Simulation summary

Compound & Symmetry & System & Functional & Remark & Result \\
\hline
α-AlF3(01-12) at its sixfold site & - & reaction Al* + F* + SiI4(g) → AlI* + SiFI3(g) at a top Al atom (originally bonded to 6 F), 1.92 nm² cell & RPBE//r²SCAN+rVV10 & not checked against measurements & reaction energy of ligand uptake 0.17 eV \\
α-cristobalite SiO$_2$(101) surface with 4.9 single silanol groups per nm² & - & Cl atom (in C2H3Cl2HfO2; bonded to Hf; one of 2 alike) of the adsorbed product of the step O-HfCl3* + AcOH → O-HfCl2(OAc)* + HCl (earlier: HfCl4 binds at O-H and loses Cl as HCl), adsorbed at a surface density of 0.61 × 10¹⁴ per cm² & PBEsol ΔSCF on r²SCAN+rVV10 geometries & not checked against measurements; the product may have lower forms & E$_B$(Cl 2p3/2) − E$_B$(Cl 2p3/2, Cl bonded to Hf in HfCl$_4$ gas) -1.37 eV \\
monoclinic ZrO$_2$ & P2$_1$/c & V$_{\mathrm{O}}$–Nb$_{\mathrm{Zr}}$ pair, charge -2, spin 1/2, on the O site with 4 Zr at a mean 2.21 Å, about C1 symmetry, nucleus: Zr with 7 O at 2.05 to 2.28 Å, 3.47 Å from the atom with the most spin & r²SCAN on HSE06 geometries & hardly checked against measurements for such a metal; the isotropic part is numerically unsure by about 3 MHz; the isotropic part lacks core polarization; in a test radical the isotropic part was over 25% off the all-electron value & ⁹¹Zr Fermi contact term A$_{iso}$ -8.27 MHz \\
the reaction Si2H6* → SiH3SiH2* + H* on Ir(211) precovered with 1.6 hfac per nm² & - & 1.82 nm² cell, hfac: hexafluoroacetylacetonate & harmonic transition-state theory on RPBE//rev-vdW-DF2 & a bond is so stretched that an adsorbate may be little more than its pieces & log10 of the reverse rate coefficient in s⁻¹ per surface site at 300 °C, for unit coverages of the reacting species -17.0 \\
amorphous InGaZnO$_4$ with 6.9 OH/nm² & - & reaction O-H* + O-Sn(NMe2)3* → (O)2Sn(NMe2)2* + HNMe2 (later ligand exchange; following O-H* + Sn(NMe2)4 → O-Sn(NMe2)3* + HNMe2; the grafted Sn is bonded to two O of the surface), surface cell area 1.16 nm² & rev-vdW-DF2//r²SCAN+rVV10 & r2SCAN+rVV10 missed its lab check on barriers; one patch of a glass that a learned potential made; other bonds change too; the path ends above the lowest product, and the step's own rise may be far lower & overall energy barrier including desorption (largest rise from any state to a later one) 2.15 eV \\
unmodified nickel (111) & - & ordered monolayer of the phosphonic acid C6H7O3P (R-PO(OH)2 → RPO3* + H2, R = phenyl), molecules packed at 4.81 per nm², 2 to a cell & rev-vdW-DF2 & not checked against measurements & energy change per molecule on reaction of the gas with the uncoated surface (negative if energy is released) -1.12 eV; reaction energy per unit area relative to the uncoated surface and gas-phase molecules (negative = favorable) -5.4 eV/nm²; φ (uncoated substrate) 5.36 eV \\
the reaction Ni(PF3)4* → Ni(PF3)3* + PF3* on Al/Ni-terminated NiAl(110) precovered with 7.3 CH3 per nm² & - & 1.64 nm² cell & harmonic transition-state theory on r²SCAN+rVV10//rev-vdW-DF2 & the same calculation in rev-vdW-DF2 missed its lab check on clean surfaces' barriers; may be too fast, as any rise to the separated fragments isn't counted & log10 of the forward rate constant in s⁻¹ at 200 °C -1.8; log10 of the forward rate constant in s⁻¹ at 300 °C 1.0; log10 of the forward rate constant in s⁻¹ at 400 °C 2.9; log10 of the reactive uptake coefficient at 300 °C, excluding site blocking by the layer -10.6 \\
SiHCl3 adsorbed on Si-terminated PtSi(011) (axes b < a < c) precovered with 3.8 PF3 per nm² & - & 1.58 nm² surface supercell & rev-vdW-DF2 & this method missed its lab check on clean surfaces; the layer has a lower arrangement that the search missed & surface binding energy of the adsorbate, E$_b$ (negative if bound) -0.45 eV; change in adsorption energy relative to the clean surface (positive = weaker binding) -0.08 eV \\
indium zinc oxide (amorphous, 1 In per 1 Zn) & - & Zn atom (bonded to 4 O; 3.82 Å from the defect) at an O vacancy (charge 0; the missing O was bonded to 4 In; nearest metals In at 1.4 Å, In at 2.0 Å, In at 2.4 Å, In at 2.5 Å and Zn at 3.3 Å) & r2SCAN & not checked against measurements; a learned potential made the glass; with the core hole its sign may differ & initial-state Zn 1s core-level shift (CLS) from the mean Zn binding energy in the defect-free film 0.17 eV; initial-state Zn 1s core-level binding energy shift relative to the same atom in the defect-free structure -0.01 eV \\
short-circuited Pt/o-Hf$_{0.5}$Zr$_{0.5}$O$_2$/Pt heterostructure (polar Pca2_1 phase, all layers (111)-oriented) & - & 6 cation planes thick, ordered alloy, fcc Pt strained to fit the film, abrupt single-domain model, polarization counted from cubic fluorite, with Y in place of all the outermost cations and 1/2 O removed for each outermost cation at its top interface, polarized away from the top interface & PBEsol on r²SCAN+rVV10 geometries & the same calculation in HSE06 missed its lab check & electron injection barrier at the electrode from which the polarization points away 3.02 eV; E$_C$ − E$_F$ at the interface that the polarisation points towards 2.12 eV; p-type SBH (polarization away from the interface) 0.99 eV; hole SBH at the interface on the head side of the polarization vector 1.88 eV \\
HfO$_2$ & Pca2$_1$ & Ti$_{\mathrm{Hf}}$–Si$_{\mathrm{Hf}}$ pair, charge +1, spin 1/2, about C1 symmetry, nucleus: Si with 6 O at 1.77 to 1.86 Å, part of the defect, 1.83 Å from the atom with the most spin & DD-PBE0 on HSE06 geometries & a lower, rearranged state exists; the electron may be partly the host's own; the isotropic part lacks core polarization & isotropic hyperfine constant a(²⁹Si) 26.6 MHz; A$_{dip}$(²⁹Si) (A∥ = A$_{iso}$ + 2A_dip) -0.37 MHz \\
beta-Ga$_2$O$_3$ & C2/m & N$_{\mathrm{O}}$–Ca$_{\mathrm{Ga}}$ pair, charge +3, at a 6-fold site of Ga and a 3-fold site of O, C1 symmetry, local vibrational mode: the 2nd highest of 2, an asymmetric O-N-O stretch & r2SCAN & its lab check passed, but had no case like this & harmonic frequency 919 cm^-1; localised-mode wavenumber in the harmonic approximation for ¹⁵N rather than ¹⁴N on the defect's N site 900 cm^-1 \\
alpha-Al$_2$O$_3$ & - & Ga$_{\mathrm{Al}}$–C$_{\mathrm{Al}}$ pair, charge-state-specific ground-state geometry & DD-r²SCAN & the supercell may bias an open shell's anisotropy; not checked against measurements & biaxial strain coefficient of the formation energy ((001) plane, tensile strain positive) in charge state +2, Fermi energy at the valence-band maximum 112 meV/%; lowest slope of formation energy vs. tensile strain among defect orientations, uniaxial stress along [100], charge +2, Fermi level at the valence band maximum 28 meV/%; maximum strain derivative of the defect formation energy over orientations, uniaxial tension along [100], charge state +2, Fermi level at the VBM 45 meV/% \\
BAs (F-43m) with Zn on 3.12% of the B sites (1.1×10²¹ cm⁻³) & - & periodic array of neutral dopants, at the undoped r2SCAN lattice, no spin-orbit coupling & r2SCAN & the same calculation in HSE06 missed its lab check & hole Drude effective mass 0.364 m_0; bare plasma energy 2.08 eV \\
amorphous organosilica (SiCOH) with a quarter of its siloxane linkages replaced by Si-CH$_2$-Si (represented by Si$_{32}$C$_{16}$O$_{48}$H$_{32}$) & - & reaction Si-O + H2S → Si-SH + H-O of one molecule with one Si-O bond, arithmetic mean across 3 typical bonds & PBE0-D3(BJ) on r²SCAN+rVV10 geometries & the same calculation in r2SCAN+rVV10 missed its lab check on reaction energies; the glass is a bond-switching model; at some sites the attacked bond doesn't fully break & reaction energy relative to the gas-phase molecule and the pristine glass (negative = exothermic) 1.64 eV \\
hexagonal CdS & - & Pd$_{\mathrm{Cd}}$ center, atoms exchanged with reservoirs of the pure elements & rev-vdW-DF2 with HSE06 band edges & not checked against measurements & energy of defect formation with the Fermi level at the gap centre 2.43 eV; most stable charge state with the Fermi level at midgap 0.00 e \\
N-doped ZnSe (F-43m, 6.9×10²⁰ cm⁻³, 3.12% of Se sites substituted) & - & neutral dopants in a periodic supercell, undoped r2SCAN lattice parameters, without SOC & TASK on r²SCAN geometries & the same calculation in HSE06 missed its lab check & calculated doped-minus-undoped band gap difference using the host-like band edges -0.188 eV \\
MgO & Fm-3m & V$_{\mathrm{Mg}}$–Na$_{\mathrm{Mg}}$ pair, charge 0, spin 3/2, about Cs symmetry, nucleus: O with 6 Mg at 2.07 to 2.14 Å, 2.8 Å from the atom with the most spin & PBEsol on HSE06 geometries & - & ¹⁷O isotropic hyperfine coupling constant -1.08 MHz; axial component of the ¹⁷O hyperfine tensor, (A∥ − A$_{iso}$)/2 -3.75 MHz; ¹⁷O NQCC -1.02 MHz; ∫(ρ↑ − ρ↓) dV over the atom's Voronoi cell 0.072 electrons \\
amorphous indium gallium zinc oxide with an atomic ratio of In:Ga:Zn = 1:2:1 & - & In atom (with a share of the trapped electrons; neighbours O at 2.06, 2.14, 2.26 and 2.35 Å; nearest metal Ga at 2.60 Å; 3.8 Å from the defect) at interstitial H (charge -1; as a hydroxyl; nearest metals Zn at 2.3 Å, Zn at 2.4 Å, Zn at 2.6 Å, Ga at 2.8 Å and Ga at 3.5 Å) & LAK ΔSCF on r²SCAN geometries & not checked against measurements; a learned potential made the glass; metals trap two of the electrons, and in HSE06 such forms are almost never as stable as charge +1; includes a lasting rearrangement of the glass; without the cell's charged background, about 0.2 eV higher per unit of positive charge & In 3d core-level shift (CLS) from the mean In binding energy in the pristine film -0.26 eV \\
AlSb (F-43m) with 6.25% of the Al atoms replaced by Be (1.1×10²¹ cm⁻³) & - & periodically repeated neutral impurity, at the pure host's r2SCAN+rVV10 lattice constants, SOC not included & HSE06 on r²SCAN geometries & not checked against measurements & no. of itinerant holes per dopant atom 1; calculated undoped host band gap 1.738 eV \\
Ti$_5$Si$_3$ & P6$_3$/mcm & Y$_{\mathrm{Ti}}$ center, lowest-energy inequivalent site & PBEsol on r²SCAN geometries & not checked against measurements & dissolution energy of Y with elemental bulk Y and Ti as reference states 0.84 eV \\
alpha-SnO & P4/nmm & interstitial H next to interstitial H, charge +2, C1 symmetry, local vibrational mode: the 4th highest of 6, a bend or wag of H across its bond to O & r2SCAN & the structure may be metastable in r2SCAN & deuterium isotope shift of the vibrational frequency in the harmonic approximation (both defect H atoms replaced by D) -278.7 cm^-1; harmonic frequency ratio r = ω(H,H)/ω(D,D) for the doubly deuterated defect 1.380; harmonic isotopic shift on replacing ¹⁶O with ¹⁸O at a site 0.98 Å from the defect's H -1.9 cm^-1 \\
V_Si near the HfO$_2$/Si(001) interface & - & 0.3 Å into the Si from interface 2, the lower (001) face of Si against HfO2, at a site bonded to 2 O + 2 Si, Fermi level at the VBM of Si, against Si & HISS & one site in one model; not converged with the cell's size; not checked against measurements & formation energy, charge state -3 7.02 eV \\
zircon-type HfSiO$_4$ & - & Y$_{\mathrm{Hf}}$–Ti$_{\mathrm{Hf}}$ pair, charge 0, spin 1/2, about C1 symmetry, nucleus: O with 1 Si at 1.67 Å, 1 Ti at 2.04 Å and 1 Hf at 2.69 Å, 2.21 Å from the atom with the most spin & HSE06 & - & ¹⁷O principal hyperfine coupling constant (smallest in magnitude) 3.08 MHz; ¹⁷O HFC principal value A$_{ii}$ (second largest in magnitude) 3.68 MHz; principal component of A(¹⁷O) with the largest absolute value -204 MHz; core correction A$_{1c}$ to the ¹⁷O Fermi-contact hyperfine coupling 58.9 MHz \\
one adsorbed Sb atom on an Al(110) substrate & - & - & r²SCAN+rVV10 & - & energy change on exchange with a top-layer atom 0.766 eV \\
2H-MoS$_2$ (P63/mmc) substitutionally doped with vanadium to 5.8×10²⁰ cm⁻³ (3.12% of the molybdenum sites) & - & neutral dopants periodically arranged in the layered bulk, cell fixed to the undoped r2SCAN+rVV10 one, spin-orbit interaction omitted & r²SCAN on r²SCAN+rVV10 geometries & not checked against measurements & E$_V$ − E$_F$ 0.290 eV; Fermi level position below the conduction band minimum 1.282 eV \\
Cu & Fm-3m & Mo_Cu–Ti_Cu defect pair, supercell with 108 lattice sites & PBEsol on rescaled r²SCAN geometries & the same calculation in r2SCAN missed its lab check on indium's pairs in Cu and Ag; the interaction reaches far, so further shells and periodic images may matter & E$_b$ of the most stable configuration found (E$_b$ > 0 for attraction) 0.442 eV \\
elementary step CH$_2$OH* + * → HCHO* + H* on Ni$_2$Al$_3$(10-11) with Al termination & - & - & harmonic transition-state theory on RPBE//rev-vdW-DF2 & - & log10 of the forward rate constant in s⁻¹ at 200 °C 7.9; log10 of the forward rate constant in s⁻¹ at 300 °C 8.7; log10 of the forward rate constant in s⁻¹ at 400 °C 9.4; log10 of the reverse rate coefficient in s⁻¹ per surface site at 300 °C, for unit coverages of the reacting species 0.8 \\
indium gallium oxide (amorphous, 2 In per 1 Ga) & - & In atom (bonded to 6 O; 2.54 Å from the defect) at interstitial H (charge -1; as a hydroxyl; nearest metals In at 2.5 Å, Ga at 2.7 Å, In at 2.8 Å, In at 2.8 Å and Ga at 2.9 Å) & r2SCAN & such values missed their lab check, which had only other elements; a learned potential made the glass; it may ionize in a larger cell; metals trap two of the electrons, and in HSE06 such forms are almost never as stable as charge +1; includes a lasting rearrangement of the glass & QCC C_Q for In-115 123 MHz; η$_Q$ 0.81 \\
H_i defect in amorphous In-W oxide, cation ratio In:W = 5:1 & - & q = -1, hydroxyl site: O coordinated by In (2.22 Å), In (2.28 Å), In (2.29 Å), next O 1.92 Å away from H & r2SCAN & a learned potential made the glass; this method's wavenumbers just missed their lab check & harmonic O-H stretching frequency 3411 cm^-1; O-H bond length 0.981 angstrom; H Bader charge 0.60 e \\
zinc-blende GaAs & - & Ga$_{\mathrm{As}}$–Ga$_{\mathrm{As}}$ pair, charge +1, spin 1/2, about Cs symmetry, nucleus: Ga with 5 Ga at 2.38 to 2.91 Å, part of the defect, 2.91 Å from the atom with the most spin & PBEsol on HSE06 geometries & the ground state is unsure; the isotropic part lacks core polarization & A$_{iso}$(⁶⁹Ga) -0.92 MHz; axial hyperfine coupling constant b of ⁶⁹Ga (with A∥ = a + 2b) -1.72 MHz \\
indium gallium oxide (amorphous, 1 In per 2 Ga) & - & In atom (bonded to 5 O; 3.90 Å from the defect) at an O vacancy (charge 0; the missing O was bonded to 3 Ga; nearest metals Ga at 1.5 Å, In at 2.2 Å, Ga at 2.8 Å, Ga at 2.9 Å and Ga at 3.4 Å) & r2SCAN & such values missed their lab check, which had only other elements; a learned potential made the glass & QCC C_Q for In-115 328 MHz; η$_Q$ 0.80 \\